Calculated properties

Compound & Symmetry & Case & Method & Result \\
\hline
cubic CuHf & Pm$\bar{3}$m & - & DFT (r2SCAN) & C$_{44}$ 34.56 GPa; largest on-site spin moment 0.000 μ_B; VRH Poisson's ratio 0.434; longitudinal wave speed c$_{L}$ in a polycrystal 3.696 km/s; polycrystalline transverse sound velocity 1.264 km/s; θ$_{D}$ from the mean sound velocity 167.8 K \\
hexagonal TiPtSn & P6$_{3}$/mmc & - & PET-MAD-S 1.6 (machine-learned potential) & C$_{44}$ 53.28 GPa; VRH Poisson's ratio 0.359; longitudinal wave speed c$_{L}$ in a polycrystal 4.331 km/s; polycrystalline transverse sound velocity 2.029 km/s; θ$_{D}$ from the mean sound velocity 262.3 K \\
trigonal Ga$_{6}$NP$_{4}$As & P3m1 & - & MACE-MPA-0 (machine-learned potential) & C$_{44}$ 33.22 GPa; VRH Poisson's ratio 0.303; Vickers hardness H$_{V}$ from an empirical formula 5.274 GPa; longitudinal wave speed c$_{L}$ in a polycrystal 5.298 km/s; polycrystalline transverse sound velocity 2.818 km/s; θ$_{D}$ from the mean sound velocity 346.2 K \\
rhombohedral VSi$_{3}$C$_{4}$ & R3m & - & SevenNet-l3i5 (machine-learned potential) & C$_{44}$ 50.06 GPa; VRH Poisson's ratio 0.332; longitudinal wave speed c$_{L}$ in a polycrystal 9.280 km/s; polycrystalline transverse sound velocity 4.659 km/s; θ$_{D}$ from the mean sound velocity 706.0 K \\
rhombohedral NaGdSe$_{2}$ & R$\bar{3}$m & - & PET-OMat-S (machine-learned potential) & C$_{44}$ 17.72 GPa; VRH Poisson's ratio 0.257; longitudinal wave speed c$_{L}$ in a polycrystal 3.568 km/s; polycrystalline transverse sound velocity 2.041 km/s; θ$_{D}$ from the mean sound velocity 226.2 K \\
CuGeBiSe & R3m & - & MACE-MPA-0 (machine-learned potential) & C$_{44}$ 9.73 GPa; VRH Poisson's ratio 0.357; longitudinal wave speed c$_{L}$ in a polycrystal 3.173 km/s; polycrystalline transverse sound velocity 1.495 km/s; θ$_{D}$ from the mean sound velocity 167.7 K \\
trigonal ordered Mg$_{0.5}$Hg$_{0.5}$S & P3m1 & - & MACE-MPA-0+D3(BJ) (machine-learned potential) & C$_{44}$ 9.56 GPa; VRH Poisson's ratio 0.394; longitudinal wave speed c$_{L}$ in a polycrystal 3.839 km/s; polycrystalline transverse sound velocity 1.604 km/s; θ$_{D}$ from the mean sound velocity 186.8 K \\
tetragonal LiCdBN$_{2}$ & I$\bar{4}$m2 & at the lattice parameters of LiMgBN$_{2}$ & DFT-LDA & C$_{44}$ -29.18 GPa \\
tetragonal Nb$_{2}$Ag & P4/nmm & - & SevenNet-l3i5 (machine-learned potential) & C$_{44}$ 49.00 GPa; VRH Poisson's ratio 0.378 \\
tetragonal Y$_{4}$CGa$_{2}$ & I4/mmm & - & DFT (PBEsol) & C$_{44}$ 14.44 GPa; VRH Poisson's ratio 0.313; longitudinal wave speed c$_{L}$ in a polycrystal 4.641 km/s; polycrystalline transverse sound velocity 2.419 km/s; θ$_{D}$ from the mean sound velocity 282.1 K \\
Ta5Cr & P-3m1 & - & MACE-MPA-0 (machine-learned potential) & C$_{44}$ 57.74 GPa; VRH Poisson's ratio 0.391; longitudinal wave speed c$_{L}$ in a polycrystal 4.197 km/s; polycrystalline transverse sound velocity 1.777 km/s; θ$_{D}$ from the mean sound velocity 232.6 K \\
tetragonal BaGa$_{2}$HfO$_{6}$ & P4/mmm & - & MACE-MPA-0 (machine-learned potential) & C$_{44}$ 71.33 GPa; VRH Poisson's ratio 0.303; longitudinal wave speed c$_{L}$ in a polycrystal 5.819 km/s; polycrystalline transverse sound velocity 3.096 km/s; θ$_{D}$ from the mean sound velocity 453.3 K \\